DFT results

Crystal & System & Functional & Remark & Result \\
\hline
Ge(111) with a single hydrogen atom chemisorbed on each first-layer germanium atom & etch step (*Ge)GeH3 + HF(g) → *GeH + GeH3F(g) (HF breaking the last Ge-Ge back bond), 1.25 nm² cell & HSE06-D3(BJ)//r2SCAN+rVV10 & not checked against measurements & binding energy of the reactant to the surface (negative if bound) -0.15 eV; overall reaction energy (isolated reactants to isolated products) 0.32 eV; E(adsorbed products) − E(separated reactants) 0.07 eV; E$_{des}$ of the gaseous product 0.25 eV \\
α-cristobalite SiO$_2$(101) at a hydroxyl coverage of 4.9 nm⁻² (one OH per silanol Si) & reaction O-In(acac)2* + H2O → O-In(OH)(acac)* + Hacac (co-reactant's ligand exchange; following O-H* + In(acac)3 → O-In(acac)2* + Hacac; the grafted In is bonded to one O and one OH of the surface), 1.63 nm² cell & HSE06-D3(BJ)//r2SCAN+rVV10 & not checked against measurements & initial-state adsorption energy ΔE$_{ads}$ (negative if energetically favourable) -0.86 eV; overall reaction energy ΔE (isolated reactants → isolated products) 1.35 eV; final-state energy with the by-product desorbed, referenced to the isolated reactants (best site found) 0.88 eV; ΔE$_{rxn}$ from separated reactants to products still adsorbed on the surface 0.14 eV; energy required to desorb the gaseous product 1.20 eV \\
Si(110) with a single hydrogen atom chemisorbed on each first-layer silicon atom & etch step (*Si)(*SiH)2Si• + CH3Cl(g) → (*Si)(*SiH)2SiCl + CH3(g) (the dangling bond taking Cl from CH3Cl), 1.25 nm² cell & HSE06-D3(BJ)//r2SCAN+rVV10 & not checked against measurements & binding energy of the reactant to the surface (negative if bound) -0.24 eV; overall reaction energy (isolated reactants to isolated products) -0.46 eV; E(adsorbed products) − E(separated reactants) -0.58 eV; E$_{des}$ of the gaseous product 0.12 eV \\